zirconium(IV) sulfide [R-3m], -0.5% biaxial strain in the (0001) plane
functional: r2SCAN+D3(BJ)
(0001) out-of-plane strain: 0.240 %

CdZn3SSe3 [Cm]
functional: PET-OMat-S (machine-learned potential)
formation energy from the elements: -0.7 eV per atom

SnHfS4 [P3m1], +3% uniaxial strain along [1-100]
functional: rVV10
E_strained − E_unstrained: 7.320 meV/atom
tension-positive uniaxial stress: 3.299 GPa

Mg2BaAs2O8 [R-3]
functional: DFT-PBEsol
lowest q = 0 optical phonon frequency ν_opt (minus sign if imaginary): 72.07 cm⁻¹
mean electronic dielectric constant ε∞: 3.245
n_avg (long-wavelength limit, mean over directions): 1.801
refractive index difference ne − no: -0.022

Pd2NiAl3 [P4/mmm]
functional: r2SCAN+rVV10
electronic DOS in a window of about ±0.2 eV centered on the Fermi energy: 0.343 states/eV per atom

W5AlTa4 [P4/mmm], +1% biaxial strain in the (001) plane
functional: DFT-PBEsol
lowest q = 0 optical phonon frequency ν_opt (minus sign if imaginary): 47.77 cm⁻¹

Si3Ge11 [R3m]
functional: DFT-r2SCAN
theoretical lowest direct bandgap: 0.694 eV

Ag2Mg2Ca [I4/mmm], -1% biaxial strain in the (100) plane
functional: PBEsol+D3
electronic DOS in a window of about ±0.2 eV centered on the Fermi energy: 0.493 states/eV per atom